First-principles data

the post-reaction complex for the gas-phase ligand metathesis HfF4 + SiH2Cl2 → HfHF3 + SiHCl2F (S = 0) was studied in r2SCAN-D4//ωB97X-D3(BJ) (remark: not checked against measurements), where its enthalpy minus the summed enthalpies of the isolated reactants, all at 298 K equals 47.4 kJ/mol. Within r2SCAN-D4//ωB97X-D3(BJ), the reactant complex of the gas-phase ligand exchange MoOF4 + AlCl3 → MoOClF3 + AlCl2F (singlet) (remark: not checked against measurements) is found to have an enthalpy minus the summed enthalpies of the isolated reactants, all at 298 K of -54.3 kJ/mol. Within ωB97M-V//ωB97X-D3(BJ), a reaction intermediate of PtCl2(CO) + SiH4 → PtH(SiH3)Cl2(CO) (oxidative addition, gas phase) (2S+1 = 1, both reactant-side and product-side bonds present) (remark: not checked against measurements) is found to have an enthalpy minus the summed enthalpies of the isolated reactants, all at 298 K of -99.2 kJ/mol. Within r2SCAN-D4//ωB97X-D3(BJ), the post-reaction complex for the gas-phase ligand metathesis SiCl4 + Al(C2H5)3 → SiCl3CH2CH3 + Al(C2H5)2Cl (S = 0) (remark: not checked against measurements) is found to have an enthalpy minus the summed enthalpies of the isolated reactants, all at 298 K of -149.3 kJ/mol. Within PW6B95-D3(BJ)//ωB97X-D3(BJ), the association complex formed by IrF6 and SiH2Cl2 in the gas phase before they exchange ligands to yield IrClF5 and SiH2ClF (quartet electronic state) (remark: not checked against measurements; strong spin-orbit coupling is left out) is found to have an enthalpy minus the summed enthalpies of the isolated reactants, all at 298 K of 25.1 kJ/mol. Within r2SCAN-D4//ωB97X-D3(BJ), the product complex of the gas-phase ligand exchange Cu(dmap)2 + SiH2Cl2 → Cu(dmap)Cl + SiH2ClOCH(CH2N(CH3)2)(CH3) (doublet; dmap: 1-dimethylamino-2-propoxide) (remark: not checked against measurements) is found to have an enthalpy minus the summed enthalpies of the isolated reactants, all at 298 K of -122.6 kJ/mol. Within PBE0-D3(BJ)//ωB97X-D3(BJ), the product complex of the gas-phase ligand exchange Pt(CH3)3Cp + AlH3 → PtH(CH3)2Cp + AlH2(CH3) (S = 0) (remark: not checked against measurements) is found to have an enthalpy minus the summed enthalpies of the isolated reactants, all at 298 K of -113.1 kJ/mol. Within PBE0-D3(BJ)//ωB97X-D3(BJ), the product complex for CH3C(O)OH + Si(O)(OSiH3)3 → CH2C(O)OH + Si(OH)(OSiH3)3 in the gas phase (doublet; second reactant: a molecular model of a non-bridging oxygen, which is an Si-O radical; surface modeled: silica) (remark: not checked against measurements) is found to have an enthalpy minus the summed enthalpies of the isolated reactants, all at 298 K of -143.1 kJ/mol. the reactant complex of the gas-phase abstraction Ni(EtCp)2 + H → Ni(cyclo[C(CH2CH2)CHCHCHCH])(EtCp) + H2 (spin multiplicity 2) was studied in PBE0-D3(BJ)//ωB97X-D3(BJ) (remark: not checked against measurements), where its enthalpy minus the summed enthalpies of the isolated reactants, all at 298 K equals -78.5 kJ/mol. Within PW6B95-D3(BJ)//ωB97X-D3(BJ), an intermediate of the gas-phase ligand exchange Rh(CH2CHCH2)(CO)2 + Si2H6 → RhH(CO)2 + CH2CHCH2SiH2SiH3 (singlet, whose only reacting bonds are the old Rh-C and the new Rh-H) (remark: not checked against measurements) is found to have an enthalpy minus the summed enthalpies of the isolated reactants, all at 298 K of -11.8 kJ/mol. Within PBE0-D3(BJ)//ωB97X-D3(BJ), the reactant complex of the gas-phase abstraction Cu(iPr-amd) + CH3 → Cu(CH3CH(CH2)NC(CH3)NCH(CH3)CH3) + CH4 (doublet; iPr-amd: N,N'-diisopropylacetamidinate) (remark: not checked against measurements) is found to have an enthalpy minus the summed enthalpies of the isolated reactants, all at 298 K of -169.9 kJ/mol. an intermediate complex in the gas-phase protolytic reaction between IrF6 and HI forming IrF5I and HF (quartet, whose only reacting bonds are the old Ir-F and the new H-F) was studied in r2SCAN-D4//ωB97X-D3(BJ) (remark: not checked against measurements; strong spin-orbit coupling is left out), where its enthalpy minus the summed enthalpies of the isolated reactants, all at 298 K equals -5.7 kJ/mol. the reactant complex of the gas-phase abstraction MoH2Cp2 + O → MoHCp2 + OH (on the triplet surface) was studied in r2SCAN-D4//ωB97X-D3(BJ) (remark: not checked against measurements), where its enthalpy minus the summed enthalpies of the isolated reactants, all at 298 K equals -167.6 kJ/mol. the association complex formed by TaF5 and Zn(C2H5)2 in the gas phase before they exchange ligands to yield Ta(C2H5)F4 and Zn(C2H5)F (S = 0) was studied in PW6B95-D3(BJ)//ωB97X-D3(BJ) (remark: not checked against measurements), where its enthalpy minus the summed enthalpies of the isolated reactants, all at 298 K equals -28.9 kJ/mol. an intermediate of the gas-phase ligand exchange Co(tmeda)Cl2 + BH3 → CoH(tmeda)Cl + BH2Cl (quartet, with both the old and the new bonds; tmeda: tetramethylethylenediamine) was studied in r2SCAN-D4//ωB97X-D3(BJ) (remark: not checked against measurements), where its enthalpy minus the summed enthalpies of the isolated reactants, all at 298 K equals -79.8 kJ/mol. Within PBE0-D3(BJ)//ωB97X-D3(BJ), the product complex of the gas-phase silylation Mo(N(CH3)2)4 + SiH4 → Mo(N(CH3)2)3(SiH3) + HN(CH3)2 (singlet) (remark: not checked against measurements) is found to have an enthalpy minus the summed enthalpies of the isolated reactants, all at 298 K of 22.6 kJ/mol.